First-principles data

Formula	Space group	Case	Functional	Remark	Cell spin magnetic moment [μ_B]	Largest single-site spin moment (m_max) [μ_B]
Ga2S3	-	Zn substituting for Ga (6-fold site) in a sheet, 1 in 16	HSE06 hybrid DFT	doubtful	0.000	0.000
barium hexafluororhodate(IV)	R-3m	O at the F position (O_F), 5.56% O	HSE06 hybrid DFT	doubtful	0.000	0.792